First-principles data

interstitial H near the interface of amorphous La2O3 on amorphous SiO2 (1.8 Å into the amorphous La2O3 from interface 2, bonded to 1 O at charge +1, bonded to 3 La at charge -1, Fermi level at the VBM of amorphous La2O3, against H2 molecules) was studied in r²SCAN (remark: one site in one model; the H stays a proton, with its electrons on the stack's own atoms; not converged with the cell's size; not checked against measurements), where its formation energy for a defect charge of 0 equals 1.13 eV.